DFT results

r2SCAN run on orthorhombic AlCdGaTi (#25), 2:2 superlattice finished: mean distance from Al to its 12 nearest neighbours = 2.867 Å